First-principles data

* tetragonal Hf2Sn(112) surface in I4/mcm: r2SCAN surface energy 1.52 J/m2
* orthorhombic Mg2CdSeS2 in Cmc2_1: r2SCAN+rVV10 volume 24.4 Å³/atom
* B1 SrTe: r2SCAN+rVV10 shear modulus 23 GPa, Young's modulus 58 GPa
* cubic Cs2Ba2(CO3)3 in I2_13: r2SCAN formation energy -2.24 eV/atom
* CoGa4 in Im-3m: r2SCAN volume 16.7 Å³/atom
* SrRh2O4 in Fd-3m: r2SCAN calculated band gap 1.56 eV
* Zr48CoSi15 in P1: r2SCAN (remark: the magnetic order is undecided) largest atomic moment 1.07 μB, magnetisation 0.00 T, size of the spin polarisation at Fermi level 1 %, lead of parallel spins over the best other order 1 meV per magnetic atom
* Ti3PdAl4 in P4/mmm, (104) surface: the study of adsorption in HSE06 (starting from r2SCAN's structures) adsorption energy of H by HSE06 -1.12 eV, adsorption energy of N by HSE06 -2.32 eV, adsorption energy of H less that of N by HSE06 1.198 eV